First-principles data

## polar dissociation of an isolated RuH2 molecule to RuH⁺ and H⁻ by electron impact
r2SCAN-D4//ωB97X-D3(BJ) results
remark: not checked against measurements; a ground state's spin is unsure
0 K thermochemical threshold energy: 10.30 eV

## prereactive complex for Mo(CO)5(g) + B(OH)(OSiH3)2(g) → MoH(OB(OSiH3)2)(CO)5(g), singlet; second reactant: a molecular model of boron's hydroxyl; surface modeled: silica
ωB97X-D3(BJ) results
length of the H–O bond that is cleaved in the reaction: 0.97 Å
Mayer bond order of the reaction's scissile H–O bond: 0.89
d(Mo–H) for the bond formed by the reaction: 2.75 Å
MBO of the Mo–H bond that forms in the reaction: 0.03
d(Mo–O) for the bond formed by the reaction: 2.39 Å
MBO of the Mo–O bond that forms in the reaction: 0.23